Calculated properties

| Crystal | Symmetry | Case | Functional | Remark | Result |
|---|---|---|---|---|---|
| Ge–Ge scission by F⁻ in aqueous media (germanium modeled as the Ge(GeH3)(OH)2–GeH3 cluster) | - | cluster-continuum, 1 added explicit waters, etchant at 1 M, addition–elimination via an adduct | r2SCAN-D4/SMD//B3LYP-D4 | this method missed its lab check; the change with temperature is unreliable; with so few waters the barrier may be far off; ωB97M-V's barriers for Ge and SiGe are far above those from measured etch rates | log10 of the pseudo-first-order Eyring rate constant per bond in s⁻¹ at 80 °C and 1 mol/L etchant 2.5 |
| fluorinated (-111) facet of m-HfO2 carrying 18.3 F per nm² | - | one impact of a neutral 75 eV Ar atom, incident normally, aim point 0.1 Å from the uppermost atom, F, path passing F 1.8 Å above the top at 0.08 Å and Hf at the top at 0.69 Å, slab at 0 K | RPBE molecular dynamics | not checked against measurements; the slab relaxed to another structure in this functional; one trajectory, not a mean | kinetic energy of the scattered Ar 0.78 eV; energy ratio E1/E0 of the scattered Ar projectile 1.0 % |
| h-boron nitride | P6_3/mmc | (Si_B + V_B) complex, at the measured lattice, charge -3, spin 1/2, about C1 symmetry, nucleus: N with 2 B at 1.38 to 1.39 Å, 2.56 Å from the atom with the most spin | HSE06 | - | ¹⁴N A-tensor eigenvalue of smallest magnitude 6.61 MHz; ¹⁴N principal hyperfine coupling constant (middle by magnitude) 6.70 MHz; A(¹⁴N) principal value (largest in magnitude) 9.47 MHz; core spin-polarisation contribution to the ¹⁴N Fermi contact term -0.68 MHz |
| Al2SiO5 (amorphous) | - | reaction Si-O + H2 → Si-H + H-O of one molecule with one Si-O bond, at one 1.57 Å bond chosen for a low-energy saddle point, where the Si under attack has 4 O neighbours and the leaving O has 1 Si and 1 Al, its other bond lying at 121° to this one | PBE0-D3(BJ) on r2SCAN+rVV10 geometries | a learned potential made the glass | computed band gap Eg at Γ of the pristine host (no molecule present) 6.62 eV; computed supercell band gap at Γ with the unreacted molecule nearby 6.67 eV |
| SiO2(101) (α-cristobalite, 4.9 single silanols/nm²) | - | reaction O-H* + SiHMe3 → O-SiMe3* + H2 (first ligand exchange), 1.63 nm² supercell | r2SCAN+rVV10 | - | ΔE_ZPE for the forward barrier from the adsorbed state -0.09 eV; ΔE_ZPE of the TS, referenced to infinitely separated reactants -0.07 eV; ΔZPE of adsorption prior to reaction 0.02 eV; ZPE correction to the reaction energy from separated reactants to separated products -0.19 eV |
| beta-gallium oxide | C2/m | (Mg_Ga + Ga_i) complex, ground-state structure at each charge state q | DD-r2SCAN | not checked against measurements | (+2/0) charge transition level above the VBM 5.06 eV; dε(+2/0)/dP, referenced to the VBM 38 meV/GPa; pressure coefficient of the energy separation from the (+2/0) level up to the CBM 6 meV/GPa |
| HfO2(001) thin-film capacitor (monoclinic P21/c phase, Rh(110) electrodes, short-circuited) | - | 8 cation planes thick, clamped to the polar phase's lattice, twofold axis a along the polar phase's long axis, fcc Rh strained to fit the film, abrupt single-domain model, at the narrower of its two interfaces | r2SCAN+rVV10 | not checked against measurements | film–electrode spacing, measured from the outermost cations to the first electrode plane 2.60 Å; out-of-plane buckling of the electrode's atomic layer adjacent to the film 0.23 Å; electrode Bader charge (half nearest the interface) 0.05 e/nm²; mean QTAIM charge of the outermost O atoms in the film -1.20 e; furthest extent of the film's oxygen beyond its last cation layer towards the electrode 1.16 Å |
| clean Si(001)-2×1 | - | band of the bend of CH bonded to three Si (mixed with the scissor of AsH2 bonded to Si; 3 modes per cell) at the reacting site after the step AsH3(g) → AsH2* + H* (at the two atoms of one dimer (bare Si and bare C)), 2.4 nm² cell | r2SCAN+rVV10 | the product may have lower forms | lower end of the band's harmonic frequency range 953 cm⁻¹; ν̃_harm of the band's highest-wavenumber component 972 cm⁻¹ |
| bond-breaking step MoO2F2* → MoO2F* + F* on fluorine-precovered molybdenum (110), 10.7 F nm⁻² | - | surface cell area 1.12 nm² | harmonic transition-state theory on r2SCAN+rVV10//rev-vdW-DF2 | the same calculation in rev-vdW-DF2 missed its lab check on clean surfaces' barriers; the layer has a lower arrangement that the search missed; the saddle has no imaginary mode on a rigid slab; the layer rearranges into a higher form than its reference, and a lower one may exist; an earlier saddle may be higher; may be too fast, as any rise to the separated fragments isn't counted | decadic logarithm of the reactive sticking coefficient at 300 °C in the absence of blocking by the layer 0.0 |
| a-InZnO (In:Zn = 1:1) | - | In atom (bonded to 6 O at 2.07 to 2.39 Å), sample 7, generated by quenching, no defect introduced | HSE06 on r2SCAN geometries | such values missed their lab check, which had only other elements; a learned potential made the glass | ¹¹⁵In NQCC (C_Q) 179 MHz |
| the reaction RuF* → Ru* + F* on Ru/Si-terminated CsCl-type RuSi(110) precovered with 4.1 F per nm² | - | 0.97 nm² cell | harmonic transition-state theory on RPBE//rev-vdW-DF2 | the surface itself rearranges | log10(k1/s⁻¹), forward step, T = 200 °C 1.5; log10(k1/s⁻¹), forward step, T = 300 °C 3.4; log10(k1/s⁻¹), forward step, T = 400 °C 4.8; log10(k_rev/s⁻¹) at 300 °C, per site at unit coverages 6.0 |
| Ta(110) clean surface | - | reaction AlCl3 → AlCl2* + Cl* (dissociative adsorption), 1.23 nm² surface cell | RPBE//r2SCAN+rVV10 | not checked against measurements | energy of reaction from isolated reactants to product, at the best site identified -2.24 eV |
| m-zirconia | - | (N_O + Ti_Zr) complex, charge 0, spin 1/2, on the O site with 3 Zr at a mean 2.09 Å, about C1 symmetry, nucleus: Ti with 6 O at 1.86 to 2.35 Å and 1 N at 1.96 Å, part of the defect, 1.96 Å from the atom with the most spin | DD-PBE0 on HSE06 geometries | not checked against measurements; this charge is never the stable one | nuclear quadrupole coupling constant CQ of ⁴⁷Ti -31.0 MHz |
| amorphous In-Ga-Zn oxide (In:Ga:Zn = 5:1:3) | - | Ga atom (bonded to 4 O; 3.34 Å from the defect) at an O vacancy (charge 0; the missing O was bonded to 2 In and 2 Zn; nearest metals Zn at 1.6 Å, Zn at 1.7 Å, In at 2.0 Å, In at 2.3 Å and Ga at 3.3 Å) | r2SCAN | not checked against measurements; a learned potential made the glass; the structure isn't a minimum in HSE06; with the core hole its sign may differ | ΔEB(Ga 1s, initial state) with respect to the pristine-film Ga average 0.20 eV; Ga 1s binding energy shift without final-state effects, relative to the same atom in the absence of the defect -0.01 eV |
| Si dangling bond back-bonded to three Si atoms near the HfO2/Si(001) interface | - | 0.7 Å into the Si from interface 2, the lower (001) face of Si against HfO2, total charge 0, reaction: Si• + H2O → Si-OH + H | r2SCAN + transition-state theory with a kT/h prefactor | one path at one site in one model; the bonds that change differ from those named; the released atom ends up bonded, not free; only one step of a longer route, starting from an intermediate; not checked against measurements | base-10 logarithm of the reverse rate constant (s⁻¹) including zero-point energy at 125 °C -6.7; base-10 logarithm of the reverse rate constant (s⁻¹) including zero-point energy at 400 °C 1.5 |
| amorphous indium gallium zinc oxide with an atomic ratio of In:Ga:Zn = 10:1:1 | - | O atom (bonded to 2 In and 1 Ga; 2.70 Å from the defect) at interstitial H (charge -1; as a hydroxyl; nearest metals In at 2.5 Å, In at 2.6 Å, In at 2.7 Å, In at 2.7 Å and In at 3.0 Å) | r2SCAN | such values missed their lab check; a learned potential made the glass; it may ionize in a larger cell; metals trap two of the electrons, and in HSE06 such forms are almost never as stable as charge +1; includes a lasting rearrangement of the glass | ¹⁷O quadrupole coupling constant (C_Q) -3.33 MHz; EFG asymmetry parameter η 0.74 |
| α-alumina | R-3c | (Ga_Al + Y_Al) complex, charge -1, spin 1/2, about C1 symmetry, nucleus: Y with 6 O at 2.03 to 2.34 Å, part of the defect, 2.75 Å from the atom with the most spin | r2SCAN on HSE06 geometries | this charge is never the stable one | Voronoi spin population of the atom 0.070 electrons |
| first intermediate in the aqueous cleavage of the Si-N bond of SiF2-NH in the ring SiF2NH(SiH2NH)3 (a cluster model of silicon nitride) by HF | - | 3 further explicit waters, etchant at 1 mol/L, associative path; at this point: adduct | ωB97M-V/SMD//B3LYP-D4 | - | WBI of the Si–N bond to the leaving group 0.74; q_IAO(central Si) 1.91 e; leaving-nitrogen IAO charge -1.19 e |
| a-GaZnO (Ga:Zn = 1:1) | - | O atom (bonded to 2 Ga and 2 Zn; 3.53 Å from the defect) at interstitial H (charge -1; as H on metal; nearest metals Zn at 1.6 Å, Zn at 1.8 Å, Ga at 3.1 Å, Ga at 3.2 Å and Zn at 3.3 Å) | HSE06 on r2SCAN geometries | such values missed their lab check; a learned potential made the glass; usually not the lowest form at this charge | ¹⁷O quadrupole coupling constant (C_Q) 1.83 MHz |
| wurtzite gallium nitride | - | (Be_Ga + Ca_Ga) complex, ground-state structure at each charge state q | DD-r2SCAN | the pair may not be bound; its two charges lie on unlike sites or axes; not checked against measurements | (-1/-2) charge transition level above the VBM 1.74 eV; dε(-1/-2)/dP, referenced to the VBM 8 meV/GPa; pressure coefficient of the energy separation from the (-1/-2) level up to the CBM 30 meV/GPa |
| TiN(111), with a full layer of O in the places of the next N | - | one impact of a neutral 25 eV Ar atom, normal incidence, b(O) = 0.46 Å and b(Ti) = 1.34 Å, with O 0.9 Å above the top and Ti at it, Ts = 0 K, depth counted from the highest atom of the host, positive below | r2SCAN molecular dynamics | one trajectory, not a mean | projectile dNN (t = 68.5 fs) 2.35 Å; projectile dNN (t = 93.5 fs) 2.77 Å; projectile dNN (t = 113.1 fs) 3.04 Å; projectile dNN (t = 132.7 fs) 2.83 Å; projectile dNN (t = 151 fs) 2.83 Å; projectile dNN (t = 169.3 fs) 3.67 Å |
| SiH2Cl–H bond-breaking step SiH3Cl* → SiH2Cl* + H* on Si-terminated NiSi2(111) with 7.8 CO nm⁻² preadsorbed | - | surface cell area 1.15 nm² | rev-vdW-DF2 | the layer has a lower arrangement that the search missed; the surface itself rearranges; counts from the reactant's rearranged layer; the layer is metastable | dTS(Si-H), breaking bond 1.82 Å; imaginary frequency of the transition state (magnitude, rigid slab) 697 cm⁻¹; q_Bader(ads) at the TS -0.26 e; ΔE_ZPE‡ for the forward reaction -0.09 eV |
| amorphous indium gallium zinc oxide with an atomic ratio of In:Ga:Zn = 2:1:3 | - | O atom (neighbours In at 2.03 Å (which has 6 O), In at 2.19 Å (6 O), In at 2.20 Å (6 O), In at 2.35 Å (5 O)), no defects, quench #2, broadening = 1 eV, energy calibrated to expt. ZnO peak | LAK with a full core hole on r2SCAN geometries | not checked against measurements; a learned potential made the glass | absolute height of the 1st of 3 peaks in the oxygen K-edge absorption spectrum 1.13 Mb; O K-edge XAS peak cross-section (peak 2 of 3) 0.77 Mb; absolute height of the 3rd of 3 oxygen K-edge absorption peaks 0.61 Mb |
| RuOF4* → RuOF3* + F* on Ru(0001) precovered with 7.9 NH/nm² | - | surface cell area 1.02 nm² | RPBE//rev-vdW-DF2 | the layer rearranges into a higher form than its reference, and a lower one may exist; the barrier may be too high, as the path starts above the reactants' lowest state | transition-state energy relative to the adsorbed reactant 0.66 eV |